When Y4RhZn3 (space group P4/mmm) is calculated with r2SCAN, the Y 4d orbital occupancy per atom is 2.4, the occupied Y 4d band center relative to the Fermi level is -1.89 eV, the Rh 4d orbital occupancy per atom is 8.4, the occupied Rh 4d band center relative to the Fermi level is -2.35 eV, the Zn 3d orbital occupancy per atom is 9.9 and the occupied Zn 3d band center relative to the Fermi level is -7.24 eV.
We ran r²SCAN+rVV10 on C10H5ClO3 (space group P-1) and found that its C 2p orbital occupancy per atom is 2.6, its barycentre of the filled part of the C 2p band referenced to the valence band edge E_v is -5.30 eV, its H 1s orbital occupancy per atom is 0.7, its barycentre of the filled part of the H 1s band referenced to the valence band edge E_v is -6.06 eV, its O 2p orbital occupancy per atom is 4.4 and its barycentre of the filled part of the O 2p band referenced to the valence band edge E_v is -3.86 eV.